Computed values

tetragonal ordered Cd0.25Hg0.75Cl2 [P-42m]; PBE+D3(BJ); electron band mass: 0.32 m₀
H2CdSiO4 [Pm]; PBE+U; electron band mass: 0.34 m₀
cubic BAs, at a pressure of 3 GPa; MS2; electron band mass: 0.29 m₀
cubic Cu2Se [Pn-3m]; DFT (PBEsol) (remark: doubtful); electron band mass: 0.35 m₀
LaSO [Cmce], +0.75% uniaxial strain along [100]; r2SCAN meta-GGA; electron band mass: 0.67 m₀
orthorhombic CsGeI2Br [Pmmm], (001) biaxial strain, ε = +2%; DFT (PBE); electron band mass: 0.22 m₀
tetragonal Na4SrTe2F2 [P4/mmm]; PBE+D3(BJ); electron band mass: 0.37 m₀
tetragonal PbSnHf2O6 [P4/mmm]; optB88-vdW (remark: doubtful); electron band mass: 0.27 m₀
tetragonal Sr2HfZrO6 [P4/mmm]; DFT (PBEsol); electron band mass: 0.49 m₀
C5Si [P3m1], -1.5% biaxial strain in the (0001) plane; DFT (PBE); electron band mass: 0.42 m₀
trigonal PbSi5C6 [P31m]; DFT (PBE) (remark: doubtful); electron band mass: 0.77 m₀
monoclinic MgZn3Se2Te2 [Pm]; r2SCAN meta-GGA; electron band mass: 0.14 m₀
orthorhombic LaTiNO2 [Pmma], at a pressure of 15 GPa; DFT-LDA; electron band mass: 0.44 m₀
orthorhombic CsGeClI2 [Pmm2]; DFT (PBEsol); electron band mass: 0.11 m₀
rhombohedral Y2GaInN4 [R3m]; DFT (PBEsol); electron band mass: 0.32 m₀
rhombohedral PbBi2SnO6 [R3]; DFT-LDA (remark: doubtful: the k-points may have missed a band edge, or a crossing of bands); electron band mass: 0.86 m₀
tetragonal ordered Sc0.5In0.5N [P4/mmm]; RPBE; electron band mass: 0.09 m₀
rhombohedral CdSnO3 [R32], (0001) biaxial strain, ε∥ = +3%, ε⊥ = 0; DFT (PBEsol) (remark: doubtful: the gap is so narrow that the bands may be inverted); electron band mass: 0.12 m₀
tetragonal CaCdBe6S8 [P-42m]; DFT (PBE); electron band mass: 0.58 m₀
tetragonal BaSrZr2O6 [P4/mmm]; DFT-LDA; electron band mass: 0.47 m₀
tetragonal AlNbO4 [P-4m2]; WC (remark: doubtful); electron band mass: 0.70 m₀
orthorhombic CaSrTi2O6 [Amm2], (001) biaxial strain, ε = -2%; DFT-LDA; electron band mass: 0.53 m₀
orthorhombic Ta2O5 [Pmm2], (001) biaxial strain, ε = +1.6%; DFT (PBE); electron band mass: 0.55 m₀
orthorhombic Sr2HfTiO6 [Amm2]; r2SCAN meta-GGA (remark: doubtful); electron band mass: 1.77 m₀
orthorhombic CSi2O6 [C222]; mBJ; electron band mass: 0.60 m₀
HfZrGe2O8 [I-4], +0.5% uniaxial strain along [110]; DFT (PBE) (remark: doubtful); electron band mass: 0.81 m₀
orthorhombic TiWO5 [Pmc2_1], shear strain of +2.25% between the [001] and [010] directions; TPSS (remark: doubtful: the cell may not be fully relaxed); electron band mass: 1.02 m₀
monoclinic NiP2 [C2/c], -1.6% biaxial strain in the (100) plane; DFT (PBEsol); electron band mass: 0.11 m₀
tetragonal CaIn2Se4 [I-4]; AM05+U; electron band mass: 0.20 m₀
W3S5Se, 2D sheet, +2.25% uniaxial strain along the shortest lattice vector, other dimensions fixed; DFT (PBE); electron band mass: 0.29 m₀
hexagonal SbI3 [P6_3], ε = -3.6% along [11-20], all other strain components zero; r2SCAN+D3(BJ); electron band mass: 0.45 m₀
orthorhombic Ca2BiNbO6 [Pmm2]; DFT (PBE) (remark: doubtful); electron band mass: 2.31 m₀